{"compound": "bare TiN(100) surface", "system": "reaction Mo(CO)6 → Mo(CO)5* + CO* at a full inhibitor layer of 1-hexyne (bound by BuCCH → C6H9* + ½ H2; 5.6 per nm²), 1.78 nm² cell, gas at 10 Pa", "method": "transition-state theory on rev-vdW-DF2//r2SCAN+rVV10", "remark": "not checked against measurements; from a constrained structure, not a true saddle; its electronic state is in doubt; the inhibitors move aside, over an unknown barrier; with estimated vibrations", "activation energy of the reaction from the adsorbed state, from the local Arrhenius slope at 250 °C [eV]": 4.21, "log10 of the first-order rate constant for reaction of the adsorbed species, in s⁻¹, at 250 °C": -30.0}
{"compound": "HfO2(-111) (monoclinic, hydroxylated, terminal OH 2.3/nm², bridging OH 2.3/nm²)", "system": "reaction O-H* + HfCl4 → O-HfCl3* + HCl at a full inhibitor layer of aniline (bound by aniline + OH* → C6H6N* + H2O; 4.6 per nm²), less one molecule per cell,, 1.31 nm² cell, gas at 10 Pa", "method": "transition-state theory on ωB97M-V//r2SCAN+rVV10", "remark": "not checked against measurements; with estimated vibrations", "log10 of the first-order rate constant for reaction of the adsorbed species, in s⁻¹, at 250 °C": 6.2}
{"compound": "amorphous Al2O3 slab terminated by 7.2 F per nm²", "system": "MoCl5 adsorbed on a full inhibitor layer of aniline (bound by aniline → aniline*; 0.9 per nm²), 1.11 nm² cell", "method": "rev-vdW-DF2//r2SCAN+rVV10", "remark": "not checked against measurements; includes a rearrangement of the surface; one patch of a glass that a learned potential made; the slab has a lower form", "molecular E_ads, negative for exothermic adsorption [eV]": -0.80}
{"compound": "pristine Cu(111)", "system": "reaction Ru(dmpd)2 → Ru(dmpd)* + dmpd* (Ru(dmpd)2 = bis(2,4-dimethylpentadienyl)ruthenium) at a full inhibitor layer of aniline (bound by aniline → C6H6N* + ½ H2; 5.4 per nm²), less one molecule per cell,, 1.48 nm² cell", "method": "rev-vdW-DF2//r2SCAN+rVV10", "remark": "not checked against measurements; a surface atom is drawn up, over an unknown barrier; from a constrained structure, not a true saddle; the inhibitors move aside, over an unknown barrier", "ETS − E(separated reactants) [eV]": 2.95, "Ea from the adsorbed state [eV]": 3.47, "ΔE‡ shift of the TS level by the inhibitor (inhibited − uninhibited, best site on each) [eV]": 2.05}
{"compound": "pristine W(110)", "system": "reaction [C6H6N]* + ZrCl4 → Cl* + [C6H6N]ZrCl3* at a full inhibitor layer of aniline (bound by aniline → C6H6N* + ½ H2; 2.7 per nm²), 1.48 nm² cell", "method": "r2SCAN+rVV10", "remark": "not checked against measurements; from a constrained structure, not a true saddle", "ETS − E(separated reactants) [eV]": -0.93}
{"compound": "α-cristobalite SiO2(101) with 4.9 NH2 per nm²", "system": "reaction N-H* + MoOCl4 → N-MoOCl3* + HCl, 1.63 nm² cell, gas at 10 Pa", "method": "transition-state theory on optB88-vdW//r2SCAN+rVV10", "remark": "r2SCAN+rVV10 missed its lab check on sticking probabilities; the adsorbed by-product has given its proton to another atom; the slab has a lower form; the surface is metastable, as it has a lower form", "log10 of the net rate per site in s⁻¹ at 150 °C, ignoring competing reactions": 3.5, "log10 of the net rate per site in s⁻¹ at 250 °C, ignoring competing reactions": 3.3, "log10 of the net rate per site in s⁻¹ at 350 °C, ignoring competing reactions": 2.6, "log10 of the net rate per site in s⁻¹ at 450 °C, ignoring competing reactions": 2.0}
{"compound": "pristine Ru(0001)", "system": "reaction Cu(dmap)2 → Cu(dmap)* + dmap* (Cu(dmap)2 = bis(1-dimethylamino-2-propoxo)copper), 1.57 nm² cell", "method": "r2SCAN+rVV10", "dTS(Cu–O) of the bond cleaved in the reaction [Å]": 2.20, "dTS(Cu–N) of the bond cleaved in the reaction [Å]": 3.05, "lower limit on the imaginary-mode wavenumber at the TS [cm-1]": 59}
{"compound": "pristine Mo(110)", "system": "reaction C7H15F3NSi* → CH2* + C6H13F3NSi* at a full inhibitor layer of (dimethylamino)dimethyl(3,3,3-trifluoropropyl)silane (bound by SiMe2(C2H4CF3)(NMe2) → SiC7H15NF3* + ½ H2; 2.0 per nm²), 1.54 nm² cell", "method": "transition-state theory on rev-vdW-DF2//r2SCAN+rVV10", "remark": "r2SCAN+rVV10 missed its lab check on layers' densities and losses; the reference surface relaxed to a lower form; with estimated vibrations", "forward Arrhenius activation energy at 250 °C [eV]": 0.29, "base-10 logarithm of the forward rate constant in s⁻¹ at 250 °C": 10.2, "log10(forward TOF / s⁻¹) at 250 °C, without the back reaction": 10.2}